| Formula | Symmetry | Case | Functional | Remark | Result |
|---|---|---|---|---|---|
| amorphous 2:3:1 indium-gallium-zinc oxide | - | Ga atom (with a share of the trapped electrons; neighbours O at 1.83, 1.90 and 1.90 Å; nearest metal In at 2.59 Å; 2.18 Å from the defect) at an O vacancy (charge 0; the missing O was bonded to 2 In, 1 Ga and 1 Zn; nearest metals In at 1.9 Å, Ga at 2.2 Å, Zn at 2.4 Å, In at 2.8 Å and Ga at 3.5 Å) | HSE06 ΔSCF on r²SCAN geometries | not checked against measurements; a learned potential made the glass | core-level Ga 2p binding-energy shift (relative to its element's mean in the defect-free film) -1.08 eV |
| H2 at the CH3-terminated Si(111) surface, one CH3 per topmost Si | - | non-dissociative adsorption, θ = 0.87 nm⁻² | r²SCAN+rVV10 | - | net Bader charge on the adsorbate 0.00 e; vacuum level shift on adsorption 0.00 eV |
| amorphous 5:1:3 indium-gallium-zinc oxide | - | Zn atom (bonded to 3 O; to 4 O without the defect; 1.70 Å from the defect) at an O vacancy with one H 3.0 Å away (charge -1; as H on metal; the missing O was bonded to 1 Ga and 2 Zn; the metals nearest to the vacant site are Ga at 1.6 Å, Zn at 1.7 Å, Zn at 2.0 Å, Zn at 3.0 Å and Zn at 3.2 Å) | r2SCAN | not checked against measurements; a learned potential made the glass; it may ionize in a larger cell; metals trap two of the electrons, and in HSE06 such forms are almost never as stable as charge +1; without the cell's charged background, about 0.2 eV higher per unit of positive charge; with the core hole its sign may differ | initial-state Zn 1s binding-energy shift (relative to its element's mean in the defect-free film) 0.48 eV; initial-state Zn 1s binding-energy shift (relative to the same atom without the defect) 0.79 eV |
| the reaction SiH2Cl2* → SiH2Cl* + Cl* on Ni/Si-terminated NiSi(111) precovered with 1.9 (EtCp) per nm² | - | 1.54 nm² cell | harmonic transition-state theory on optB88-vdW//rev-vdW-DF2 | the same calculation in rev-vdW-DF2 missed its lab check on clean surfaces' barriers; any barrier to entering the layer is left out; only an estimate, as no saddle converged | log10 of the reaction probability per collision from the gas (300 °C, if the layer doesn't block it) -1.0 |
| ZnTe | F-43m | Bi on Zn's site | r²SCAN+rVV10 with HSE06 band edges | such peaks were too low in GaN | emission peak if radiative (hole capture at charge 0) 1.04 eV |
| beta-SiC | - | P–H complex (P_Si–H_i), 3C polytype, charge 0, C3v symmetry, local vibrational mode: the 2nd highest of 4 found about its light atoms | HSE06 at r²SCAN's lattice | the defect has a further local mode, which wasn't calculated | harmonic wavenumber 1407 cm-1 |
| cubic Ir | Fm-3m, No. 225 | randomly distributed substitutional Mg on Ir sites, 2.9 defects per 100 lattice sites | PBEsol | - | root-mean-square displacement of the atoms from their lattice sites 0.02 Å; largest principal strain against the perfect crystal at equal volume (in any cell, uncertain by up to 2 points) 0.1 % |
| the aqueous oxidation of the Si-H bond of SiH(NH2)2-H (a cluster model of hydrogen-rich nitride or polysilazane) by H2O2 | - | 3 further explicit waters, etchant at 1 mol/L, multistep oxidation | r²SCAN-D4/SMD//B3LYP-D4 | this method missed its lab check; the change with temperature is unreliable | log10 of the Eyring rate per bond in s⁻¹ (80 °C, 1 mol/L of etchant) 3.1 |